| Compound | Space group | Case | Method | Remark | Result |
|---|---|---|---|---|---|
| MgGa6Al | P4/mmm | - | PET-OMat-S (machine-learned potential) | - | shear modulus (Hill average) 7.40 GPa; Young's modulus (Hill average) 21.08 GPa; elastic constant C11 56.65 GPa; elastic constant C12 43.39 GPa; elastic constant C13 40.17 GPa; elastic constant C33 59.60 GPa |
| HgAuCsO2 | Cmme | - | GGA-PBEsol | - | lowest optical phonon at the zone centre (negative if imaginary) -27.50 cm⁻¹ |
| Bi2Eu2Yb2O | I4/mmm | biaxially strained by +4.5% in the (001) plane | rMS-RPBEl | 4f moments left out | magnetic moment 2.00 μB/atom |
| SnNi6Sr2 | C2/m | -0.5% strain applied along the [100] axis | r²SCAN | - | volume 16.7 Å³/atom |
| MoW3Te8 | Imm2 | +1% biaxial strain in the (010) plane | PBE0 | - | theoretical band gap 1.86 eV |
| CoIrLaO6 | P312 | at 4 GPa | GGA-PBEsol | doubtful | density of states within about 0.2 eV of the Fermi level 0.456 states/eV per atom |
| LaYSbBi | R3m | - | GGA-PBEsol | - | density of states within about 0.2 eV of the Fermi level 0.164 states/eV per atom; mean Fermi velocity 6.055 10⁵ m/s; shear modulus (Hill average) 31.49 GPa; Young's modulus (Hill average) 80.13 GPa; elastic constant C11 99.12 GPa; elastic constant C12 30.88 GPa |
| In4AlP3Sb2 | Imm2 | - | r²SCAN+D4 | doubtful: it includes the strain energy of another functional's geometry | formation energy -0.29 eV/atom |
| Pb3FeMn2 | Cmmm | - | PET-OMat-S (machine-learned potential) | - | formation energy 0.31 eV/atom |
| Ru2BiO6 | P-31m | +3% biaxial strain in the (0001) plane | GGA-PBEsol | - | volume 12.6 Å³/atom |
| LaLuCu2O4 | P-3m1 | - | GGA-PBEsol | - | theoretical band gap 2.48 eV |
| Al2Ni | C2/m | +1.5% (100) biaxial strain, out-of-plane dimension fixed | GGA-PBEsol | - | density of states within about 0.2 eV of the Fermi level 0.423 states/eV per atom; energy relative to the unstrained cell 4.923 meV/atom; mean in-plane stress, positive in tension 3.943 GPa |